First-principles data

[r2SCAN ΔSCF on r2SCAN+rVV10 geometries] bare MgO(100), surface Mg atom (bonded to 5 O, and to O of the adsorbate; level with the adsorbate-free surface's top heavy atom; one of 2 alike) beside intact adsorbed CoCp(CO)2, coverage 0.71 per nm² (remark: its lab check passed, but had no case like this): binding energy offset of the magnesium 2p3/2 photoemission peak from the substrate's own peak = 0.62 eV, Mg 2p3/2 core-level shift excluding final-state screening, relative to the same line of the substrate = 0.46 eV, Mg 2p3/2 final-state shift vs. the substrate line = 0.16 eV